Crystal, Theory, "dTS(ad–Au), shortest, lowest-barrier hop [Å]", Height above the topmost atom of the clean surface at the saddle point of the lowest-barrier hop [Å], Bader charge in the transition state (TS) of the easiest hop [e], Magnitude of the Hirshfeld atomic spin population N↑ − N↓ of the adatom at the easiest hop's saddle point [μ_B]
boron adatom on gold (111), r²SCAN+rVV10, 1.96, 0.66, 0.62, 0.00